First-principles data

Within DFT (r2SCAN), a Cr substitutional on Si in cubic perovskite strontium metasilicate (sublattice concentration 1/8) is found to have a total spin moment per cell of 2 Bohr magnetons and a largest local spin magnetic moment μ_spin of 1.924 Bohr magnetons. Au2Cu3Zn3 in Pmmm was studied in DFT (r2SCAN), where its electronic DOS in a window of about ±0.4 eV centered on the Fermi energy equals 0.270 states/eV per atom. Within PET-OMAD-S (machine-learned potential), a neutral C interstitial in Pt6ZnSb in P4/mmm (32-atom cell, from the pure elements) is found to have a ΔE_f of 2.35 eV. Li2HgSnS3Te in Cm was studied in DFT (r2SCAN), where its effective mass of electrons equals 0.20 mₑ. Ti3GeC in Cmcm was studied in hybrid DFT (HSE06), where its theoretical energy band gap equals 0.00 eV. The (0001) facet of Hf2Se (dihafnium selenide) in P6_3/mmc (12.2 Å thick film) was studied in optB88-vdW, where its E_vac − E_F equals 4.36 eV. Within r²SCAN+rVV10, an Au substitutional on Se (4-fold site) in Bi2Se3O10 in C2/c (sublattice concentration 1/6) is found to have a total spin moment per cell of 3 Bohr magnetons and a largest local spin magnetic moment μ_spin of 0.447 Bohr magnetons. Within rVV10, a neutral vacancy on the S sublattice (site 1 of 4) in Zr2TiVS8 in P-3m1 (calculated in a cell of 36 atoms) is found to have a total spin moment per cell of 5 Bohr magnetons and a largest local spin magnetic moment μ_spin of 1.157 Bohr magnetons. Tl4ZrTe4 in C2/m was studied in r²SCAN+rVV10 (remark: doubtful: it includes the strain energy of another functional's geometry), where its formation energy per atom equals -0.57 eV per atom. A (010) film of TiRh2 (about 8 Å thick, with Co for the outermost Rh) was studied in DFT-PBEsol, where its average distance from each atom to its closest neighbor equals 2.368 Å, its thickness t measured between outermost atomic centres equals 6.102 Å and its nearest-neighbour distance from a substitution site to the rest of the slab equals 2.262 Å. Within PET-OMat-S (machine-learned potential), Co2AgSn4 in R-3m is found to have an arithmetic mean of the Voigt and Reuss shear moduli of 32.59 GPa, a Hill-averaged Young's modulus of 86.16 GPa, an elastic stiffness constant C11 of 122.5 GPa, an elastic stiffness constant C12 of 62.55 GPa, an elastic stiffness constant C13 of 54.24 GPa and an elastic stiffness constant C33 of 138.2 GPa. Within DFT (r2SCAN), Sc6WSi7 in P-1 (short dopant–dopant distance) is found to have a pair interaction energy (negative = attractive) of -0.188 eV. Within hybrid DFT (HSE06), a (10-10) thin film of WRu5 (approximately 8 Å in thickness, {11-20}-oriented in the parent hexagonal frame, iridium in place of the outermost ruthenium) is found to have a theoretical energy band gap of 0.00 eV. Neutral Li on the Nb site in LiBa3Nb2O9 in P-3m1 (30-atom supercell, referenced to the pure elements) was studied in DFT-PBEsol, where its ΔE_f equals 12.19 eV. Within hybrid DFT (HSE06), a Ga substitutional on Ta in TaPd in P4/nmm (sublattice concentration 1/16) is found to have an electronic DOS in a window of about ±0.4 eV centered on the Fermi energy of 0.358 states/eV per atom. Experiment gives undoped Cu2ZnGeS4 (stannite, I-42m) a band gap of 2.25 eV (300 K, direct). Within hybrid DFT (HSE06), a Si substitutional on Zn in stannite copper zinc germanium sulfide in I-42m (sublattice concentration 1/4) is found to have a theoretical largest eigenvalue gap in the neighborhood of the Fermi level of 0.329 eV, a theoretical HOMO-LUMO gap of 0.000 eV and a largest local spin magnetic moment μ_spin of 0.000 Bohr magnetons. Within DFT-PBEsol, Na substituting for Sr in SrPd2Ga5 in Immm (1 in 4) is found to have an electronic DOS in a window of about ±0.4 eV centered on the Fermi energy of 0.327 states/eV per atom. Within rVV10, La4HF3Cl8 in Imm2 is found to have a formation energy per atom of -2.90 eV per atom. Mn4AuC2As in P-6m2 was studied in DFT-PBEsol, where its bulk modulus B equals 204 GPa. Within MACE-MPA-0 (machine-learned potential), neutral Fe on the Ni site in MnFeCoNi in I-4m2 (32-atom supercell, referenced to the pure elements) is found to have a ΔE_f of 0.22 eV. ReCr2O6(001) in P4_2/mnm (9.0 Å thick film) was studied in CHGNet 0.3.0 (machine-learned potential), where its surface energy σ equals 0.86 J/m². Within hybrid DFT (HSE06), SmRuGe in P4/nmm is found to have an electronic DOS in a window of about ±0.4 eV centered on the Fermi energy of 0.388 states/eV per atom, a spin polarization ratio near the Fermi energy of 59.01 % and a largest local spin magnetic moment μ_spin of 5.862 Bohr magnetons. Pb2MgF6 in Fmmm was studied in DFT-PBEsol, where its volume per atom equals 13.3 Å³ per atom. Within DFT-PBEsol, Au7Zn in Fm-3m is found to have an electronic DOS in a window of about ±0.4 eV centered on the Fermi energy of 0.309 states/eV per atom.